Simulation summary

compound & symmetry & case & method & remark & result & observed \\
\hline
Ti₆NbAlC₄ & P6̄m2 & - & r2SCAN & - & mean atomic volume 12.8 A^3/atom & - \\
AgCuIn₂S₂Te₂ & C2 & - & PET-OMAD-S+D3(BJ) (machine-learned potential) & - & lowest Γ-point phonon frequency excluding acoustic modes (imaginary reported as negative) 17.97 cm⁻¹ & - \\
YGe₂NbO₈ & I4̄ & - & PET-MAD-S 1.6+D3(BJ) (machine-learned potential) & - & elastic constant C44 64.77 GPa; Poisson's ratio (Voigt–Reuss–Hill average) 0.319; longitudinal sound velocity vl (polycrystalline) 7.316 km/s; transverse wave speed cT in a polycrystalline solid 3.774 km/s; elastic Debye temperature θD 574.0 K & - \\
LiVSe₃ & Cm & - & r2SCAN & doubtful & static dielectric constant ε0 9.9 & - \\
TaCuAl & Imma & - & PBEsol & - & elastic Debye temperature θD 449.7 K & - \\
ordered Cd₀.₅Zn₀.₅S₀.₂₅Te₀.₇₅ & Pmm2 & - & r2SCAN & - & ρ 5.475 g/cm^3; mean nearest-neighbour (NN) spacing 2.608 angstrom; cell length a 4.329 angstrom; b lattice parameter 4.376 angstrom; cell parameter along the c axis 12.34 angstrom; average distance from the Zn site to its 4 nearest neighbors 2.595 angstrom & - \\
TaNbGe & Fmmm & [001] axis strained uniaxially by -1% & SevenNet-0 (machine-learned potential) & without LO-TO splitting & maximum zone-center phonon frequency (no LO-TO splitting) 250 cm⁻¹ & - \\
ordered Pb₂ZnSe₂.₅Te₀.₅ & P3̄m1 & - & PBEsol & - & bulk elastic modulus 58 GPa & - \\
ordered Cd₀.₂Hg₀.₂Zn₀.₆S₀.₆Te₀.₄ & Cm & - & r2SCANh & - & mean atomic volume 25.1 A^3/atom & - \\
CdSe & Fm3̄m & (001) in-plane biaxial strain of +2% & PET-OMat-S (machine-learned potential) & without LO-TO splitting & maximum zone-center phonon frequency (no LO-TO splitting) 104 cm⁻¹ & unstrained CdSe (P63mc): zone-centre TO phonon 170 cm⁻¹ \\
L12 ZrRh₃ & Pm3̄m & - & PBEsol & - & D(E) averaged from about 0.2 eV below to about 0.2 eV above EF 0.888 states/eV per atom; average band velocity magnitude at EF 4.357 10⁵ m/s; polycrystalline shear modulus in the Voigt-Reuss-Hill approximation 124.4 GPa; E_VRH 318.1 GPa; elastic constant C11 350.2 GPa; elastic constant C12 184.3 GPa & - \\
LaPbSbO₆ & P312 & (112̄0) in-plane biaxial strain of +2% & r2SCAN & without LO-TO splitting & maximum zone-center phonon frequency (no LO-TO splitting) 645 cm⁻¹ & - \\
CoPtCu & Imm2 & - & PBEsol+SOC & - & D(E) averaged from about 0.2 eV below to about 0.2 eV above EF 1.046 states/eV per atom; maximum spin magnetic moment on a single atom 1.759 μB; magnitude of the largest atomic orbital magnetic moment 0.065 μB & - \\
Mg4PdCu & I422 & - & HSE06 & doubtful & D(E) averaged from about 0.2 eV below to about 0.2 eV above EF 0.373 states/eV per atom & - \\
La₂NiTe & R3̄m & - & PET-OMat-S (machine-learned potential) & without LO-TO splitting & maximum zone-center phonon frequency (no LO-TO splitting) 143 cm⁻¹ & - \\
Sr2Pt2Al & Immm & on the lattice of Sr2Pt2Sn & PBEsol & - & calculated band gap Eg 0.00 eV & - \\
Zn₃SSe₂ & P3m1 & - & PBEsol & - & formation energy from the elements -0.71 eV/atom & - \\
Sr₂MgSb₂ & Cmc2₁ & - & mBEEF & - & calculated band gap Eg 1.39 eV & - \\
ordered Sn₀.₂₅Ge₀.₂₅Si₀.₅O₂ & Immm & - & r2SCAN & - & bulk elastic modulus 268 GPa & - \\
Ga₂AlAsSb₂ & P3m1 & - & PET-MAD-S 1.6 (machine-learned potential) & - & lowest Γ-point phonon frequency excluding acoustic modes (imaginary reported as negative) 48.04 cm⁻¹; directionally averaged lattice thermal conductivity κL at room temperature 20.99 W/(m K); lattice contribution to the thermal conductivity normal to the c axis at room temperature 22.23 W/(m K); phonon thermal conductivity along the c-axis at room temperature 18.52 W/(m K); orientation-averaged phonon thermal conductivity at room temperature for isotopically pure material 21.36 W/(m K) & - \\
ordered In₀.₂Ga₀.₆Al₀.₂Sb & R3m & (0001) in-plane biaxial strain of -2% & PBEsol & - & energy difference ΔE with respect to the unstrained lattice 8.357 meV per atom; average of the two in-plane principal stresses (tension taken as positive) -2.312 GPa & - \\
Cu₂CdSiSe₄ & Pmn2₁ & [100] axis strained uniaxially by -1% & PBEsol & - & energy difference ΔE with respect to the unstrained lattice 0.489 meV per atom; axial stress under uniaxial loading (tensile positive) -0.707 GPa & - \\
HfWS₂Te₂ & P6̄m2 & - & rVV10 & - & calculated band gap Eg 0.00 eV & - \\
Sr₂LaNbO₆ & I4/m & - & r2SCAN+D3(BJ) & - & structural energy difference relative to the R3̄ form 26.23 meV per atom & - \\
Bi₂Sb₄O₈S & P1̄ & - & HSE06 & - & lowest Γ-point phonon frequency excluding acoustic modes (imaginary reported as negative) 13.34 cm⁻¹ & - \\
Mg₆CdO₇ & I4/mmm & - & PBEsol & without LO-TO splitting & maximum zone-center phonon frequency (no LO-TO splitting) 672 cm⁻¹ & - \\
Pb2Zn3S2Se3 & R3m & - & PBEsol & - & lowest Γ-point phonon frequency excluding acoustic modes (imaginary reported as negative) -26.53 cm⁻¹ & - \\
B2 RhAl & Pm-3m & +2% biaxial strain in the (111) plane & LDA & - & lowest Γ-point phonon frequency excluding acoustic modes (imaginary reported as negative) 259.9 cm⁻¹ & - \\
Zr2Pt2GaSb & I-42d & - & TM & doubtful: it includes the strain energy of another functional's geometry & formation energy from the elements -0.96 eV/atom & - \\
SrNi₃Si₂ & P6/mmm & - & r2SCAN & - & ρλ along the c-axis 7.282 10⁻¹⁶ Ω m² & - \\
HfTiRuPtSb₂ & Cc & - & PBEsol & - & bulk elastic modulus 157 GPa & - \\
Y₃CuPbS₇ & P6₃ & - & r2SCAN & - & formation energy from the elements -1.60 eV/atom & - \\